Ba4O12Sn2TiZr (I4/mmm) | DFT (PBEsol) | enthalpy of formation: -2.85 eV per atom
Al2AsGa3P4 (Imm2) | DFT (PBE) (remark: without LO-TO splitting) | highest phonon wavenumber at q = 0 (without LO–TO splitting): 431 cm^-1
AsIn3Sb2 (Cmc2_1) | DFT (PBEsol) | density ρ: 5.666 g/cc | mean distance to the closest neighbouring atom: 2.701 Å | a: 13.49 Å | unit-cell parameter b: 7.785 Å | c lattice constant: 7.397 Å | average distance from Sb to its 4 nearest neighbors: 2.821 Å
wurtzite GaP (P63mc), (11-20) surface, 5.8 Å film | DFT (PBE) | mean distance to the closest neighbouring atom: 2.351 Å | z_max − z_min of the slab's atomic positions: 4.255 Å | closest atom–atom distance: 2.323 Å